Formula; Method; Remark; d_min(adatom–Ti) at the lowest-energy adsorption site [Å]; Elevation above the unadsorbed surface's outermost atom at the energetically lowest site [Å]; Absolute Hirshfeld spin moment of the adatom at its most stable site [Bohr magnetons]
Zr adatom on Ti(0001); PBEsol; the program warned about an electronic state; 2.35; 1.87; 0.26